Simulation summary

[r²SCAN-D4/SMD//B3LYP-D4 with no outer waters] aqueous conversion of [Ge(C9H6NO)(OH)3] (trigonal bipyramidal, singlet, ligand bound by 1 phenolic O and 1 ring N) to [Ge(C9H6NO)(OH)3(H2O)] (octahedral, singlet, ligand bound by 1 phenolic O and 1 ring N), balanced by liquid water; ligand, in any protonation state: 8-hydroxyquinolinate (remark: not checked against measurements): standard Gibbs free energy change at 25 °C = 13.7 kJ mol⁻¹